| crystal | symmetry | theory | remark | energy of formation [eV per atom] |
|---|---|---|---|---|
| Mg2TiSn | P4/mmm, #123 | AM05 | - | -0.16 |
| MnZnS2 | P-4m2 | rVV10 | - | -0.61 |
| AgAuAl2O4 | P-6m2, #187 | r2SCAN+D3(BJ) | - | -2.21 |
| ordered Hf0.75Ti0.25S2 | C2/m, #12 | vdW-DF-cx | doubtful: it includes the strain energy of another functional's geometry | -1.63 |
| Al2Ga2TeSSe4 | Pm | DFT-LDA | - | -0.69 |
| AgAlSiSe4 | I-4, #82 | DFT-LDA | - | -0.48 |
| Pt2ZnAl | P4/mmm, #123 | SevenNet-0 (machine-learned potential) | - | -0.79 |
| CaHgZn2Te4 | I-4, #82 | GGA-PBEsol | - | -0.53 |
| Mg2Au4SeS7 | P1, #1 | optPBE-vdW | doubtful: it includes the strain energy of another functional's geometry | -0.49 |
| Cs5RbAu4I2 | C2/m, #12 | GGA-PBEsol | - | -0.62 |
| SrMg2Zn2 | I4/mmm | HSE06 hybrid DFT | doubtful: it includes the strain energy of another functional's geometry | -0.15 |
| Ag3TaS3Te | R3m | BEEF-vdW | - | -0.45 |
| Ta2Co3Al | Cmmm, #65 | PET-OMat-S (machine-learned potential) | - | -0.29 |
| Zn4HgTe5 | R3m | r2SCAN meta-GGA | - | -0.48 |
| NbAuAl | I4mm, #107 | WC | - | -0.32 |
| MoAs2 | Fd-3m, #227 | HSE06 hybrid DFT | - | 0.67 |
| Na3LaAc2Te6 | C2/m, #12 | r2SCAN+D3(BJ) | - | -1.67 |
| Rb2BaSrI6 | R3, #146 | GGA-PBEsol | - | -1.82 |
| BeHg2Te3 | P3m1, #156 | PET-MAD-S 1.6 (machine-learned potential) | - | -0.23 |
| ZnSc4Zr | P4/mmm, #123 | r2SCAN meta-GGA | - | -0.12 |
| BiZnAsO | R-3m, #166 | GGA-PBEsol | - | -0.54 |
| CaYPt2 | P4/mmm, #123 | RPA@r2SCAN | - | -1.08 |
| Hf2ZrRh | P4/mmm, #123 | GGA-PBEsol | - | -0.45 |
| MoNiCu | P-6m2, #187 | DFT-LDA | - | 0.00 |
| CaInN | P4/nmm, #129 | r2SCAN meta-GGA | - | -0.68 |
| BaSrAu2Si4P6 | Pm | r2SCAN meta-GGA | - | -0.53 |
| Rb5TlC2O6F2 | Pm, #6 | HSE06 hybrid DFT | - | -1.89 |
| TeSnO4 | P213 | DFT-LDA | doubtful: it includes the strain energy of another functional's geometry | -1.19 |
| Pd5ZnP | P4/mmm, #123 | GGA-PBEsol | - | -0.51 |
| Y2PdAg | Fm-3m, #225 | vdW-DF2 | - | -0.67 |
| Pd2AgAu | P2/m, #10 | MS-PBEl | - | -0.07 |
| Ge3SeS5 | R3, #146 | r2SCAN+D3(BJ) | - | -0.33 |